Task: estimate the r2SCAN+rVV10 result for SiMe3Cl adsorbed on hydroxylated monoclinic ZrO2(001), with 7.5 bridging OH per nm² (adsorbed as the whole molecule, 0.93 per square nanometre) (remark: not checked against measurements; at best metastable, as a reacted form is lower in r2SCAN+rVV10).
Answer: E_slab+ads − E_slab − E_ads,free -0.65 eV

Q: What does rev-vdW-DF2 give for TiF₄ at Al-terminated TiAl(110) (γ phase) precovered by 8.8 H per nm² (supercell area of 1.37 nm²) (remark: this method missed its lab check on clean surfaces)?
A: The chemisorption or physisorption energy (negative if bound) is -2.52 eV and the adsorption energy relative to that on the clean surface (positive = destabilized) is -0.01 eV.

Q: What does PBEsol ΔSCF on HSE06 geometries give for a Zr atom (bonded to 5 O at 2.00 to 2.37 Å and 1 H at 2.28 Å; bonded to the added H; 4.8 Å into the amorphous Hf0.5Zr0.5O2 from the SiO2/Hf0.5Zr0.5O2 interface nearest the channel's upper face) at interstitial H (charge -1; 4.4 Å into the amorphous Hf0.5Zr0.5O2 from the SiO2/Hf0.5Zr0.5O2 interface nearest the channel's lower face) in a stack of Hf₀.₅Zr₀.₅O₂-on-SiO₂ dielectric stack on the (001) surface of silicon (remark: atoms' shifts narrowly missed their lab check; one small model of the interface; includes a wider rearrangement of the stack; without the defect, a final state kept from drawing electrons into an empty level; a final state kept from drawing electrons into an empty level)?
A: The Zr 3d core-level shift relative to the same atom in the defect-free structure is -0.31 eV, the contribution of initial-state effects to the zirconium 3d XPS shift compared with the same atom without the defect is -0.22 eV and the final-state contribution to the Zr 3d core-level shift relative to the same atom without the defect is -0.09 eV.

Q: What does transition-state theory on HSE06-D3(BJ)//r2SCAN+rVV10 give for the etch step (*O)3Si(OCH3) + HF(g) + H2O(g) → (*O)2SiF(OCH3) + *OH + H2O(g) (HF breaking the Si-O back bond, with H2O as the proton's relay) on (101) α-cristobalite SiO₂ bearing 4.9 OCH₃ groups per nm² (cell area 1.63 nm²) (remark: r2SCAN+rVV10 missed its lab check on barriers; the products lie above the transition state)?
A: The common logarithm of the rate coefficient in s⁻¹ for crossing the barrier from the adsorbed state at 25 °C is -13.5, the common logarithm of the rate coefficient in s⁻¹ for crossing the barrier from the adsorbed state at 250 °C is -2.9 and the common logarithm of the rate coefficient in s⁻¹ for crossing the barrier from the adsorbed state at 600 °C is 2.7.

Q: What does RPBE give for TiSi₂ (Strukturbericht C54), (113) twin boundary, Zr on Ti site (solute coverage of one atom per 0.72 nm², a < b < c setting) (remark: not checked against measurements)?
A: The E_seg at the most stable segregation site, relative to a substitutional site in bulk TiSi₂ (negative if bound) is -0.36 eV.

Task: estimate the transition-state theory on PBEsol with r2SCAN+rVV10's prefactor result for a lone Co adatom on two epitaxial Pd monolayers strained to the in-plane lattice of the underlying Mo(110) (remark: not checked against measurements; probably depends on the cell's size; the added element's arrangement is assumed).
Answer: single-path hopping rate in the most favorable direction at 25 °C 0.16 s⁻¹, single-path hopping rate in the most favorable direction at 100 °C 76 s⁻¹, single-path hopping rate in the most favorable direction at 250 °C 88000 s⁻¹ and single-path hopping rate in the most favorable direction at 400 °C 4.4e+06 s⁻¹

Q: What does r²SCAN give for an H interstitial near where SiO₂ meets the (1-100) face of GaN (depth of 2.9 Å in amorphous SiO₂ from interface 2, 1 O neighbor(s) in charge state +1, 2 Ga neighbor(s) in charge state -1) (remark: one site in one model; one charge is only metastable; its depth differs with its charge; the same calculation in HSE06 missed its lab check)?
A: The (+1/0) charge transition level above the VBM of GaN is 4.30 eV and the (+1/-1) charge transition level above the VBM of GaN is 3.00 eV.

Q: What does r2SCAN ΔSCF on r2SCAN+rVV10 geometries give for a C atom (bonded to 3 H and Si) of intact adsorbed SiMeCl3 on clean Ru(0001) surface (at a coverage of 0.99/nm²) (remark: not checked against measurements; at best metastable, as a reacted form is lower)?
A: The core-level C 1s binding-energy shift (relative to C bonded to 3 H and Si in gaseous SiMeCl3, after adding the adsorbate-free surface's work function) is -1.08 eV, the initial-state part of the C 1s shift (relative to C bonded to 3 H and Si in gaseous SiMeCl3, after adding the adsorbate-free surface's work function) is 1.05 eV and the final-state (screening) part of the C 1s shift (relative to C bonded to 3 H and Si in gaseous SiMeCl3, after adding the adsorbate-free surface's work function) is -2.13 eV.

Q: What does r2SCAN+rVV10 give for the band of the Si-B stretch of BH2 bonded to Si (one mode per cell) at the reacting site after the step BH3(g) → BH2* + H* (at the two atoms of one dimer (bare Si and bare Si)) on clean Si₀.₂₅Ge₀.₇₅(001)-2×1 slab (2.5 nm² surface cell) (remark: not checked against measurements; the product may have lower forms)?
A: The per-cell infrared absorption intensity for light polarized normal to the surface is 0.8 km/mol.

Task: estimate the DD-PBE0 on HSE06 geometries result for a pair made of gold at a substitutional site and germanium at a substitutional site in Si (charge +1, spin 1, about Cs symmetry, nucleus: Au with 3 Si at 2.43 Å and 1 Ge at 2.57 Å, part of the defect and with the most spin) (remark: the ground state is unsure).
Answer: spin-up minus spin-down electron count in the atom's Voronoi cell 0.320 electrons

Q: What does PBEsol (partly with r2SCAN force constants) + T-matrix and Boltzmann transport give for interstitial F in zinc-blende AlAs [F-43m] (charge -1, no free-carrier scattering, 1e20 defects/cm³) (remark: the same calculation in r2SCAN missed its lab check on dopants that give free carriers; the defect's scattering is probably a little low)?
A: The lattice contribution to the thermal conductivity at 200 K is 48.6 W/mK, the lattice contribution to the thermal conductivity at 400 K is 27.3 W/mK and the lattice contribution to the thermal conductivity at 600 K is 19.0 W/mK.

Q: What does r²SCAN give for a pair made of sulfur at the carbon position and a carbon-site vacancy in 4H-SiC (4H polytype, charge +1, Cs symmetry, atom: the defect's S, with 4 Si as neighbours)?
A: The highest single-atom vibrational wavenumber with all other atoms frozen is 421 cm⁻¹, the ν̃_E (intermediate-stiffness axis, all other atoms fixed) is 414 cm⁻¹ and the lowest principal Einstein frequency of the atom with the rest of the lattice held fixed is 342 cm⁻¹.